{"compound": "silver on an aluminum arsenide (001) substrate", "method": "DFT (r2SCAN)", "areal energy density of the interface [J/m2]": 1.10}